DFT-LDA run on FePt2Ni(110) surface (#123), film thickness 5.8 Å finished: vacuum work function = 5.29 eV
r2SCAN+D4 run on B2 MgAu(110) surface, film thickness 18.7 Å finished: vacuum work function = 4.13 eV
GGA-PBEsol run on FeB-type HfSi (Pnma), (100) surface, 13.6 Å film finished: vacuum work function = 2.84 eV
GGA-PBEsol run on ordered WGe0.5Si1.5(010) surface (#38), film thickness 9.1 Å finished: vacuum work function = 4.44 eV
GGA-PBE run on LaScSi (I4/mmm), (100) surface, 6.5 Å film finished: vacuum work function = 3.19 eV
GGA-PBE run on In2Bi(11-20) surface (#194), film thickness 8.3 Å finished: vacuum work function = 3.72 eV
GGA-PBE run on CoAuGe2 (Pmn21), (100) surface, 5.5 Å film finished: vacuum work function = 4.51 eV
GGA-PBE run on MnSnGe (P4/nmm), (100) surface, 8.6 Å film (remark: not the ground state) finished: vacuum work function = 4.35 eV